Calculated properties

When rhombohedral CsKAuCl (space group R3m, No. 160) is calculated with DFT-PBEsol, the average volume per atom is 37.8 Å3/atom. When cubic Ba3GeO5 (space group P-43m, No. 215) is calculated with DFT-HSE06, the electron band mass is 0.40 m0.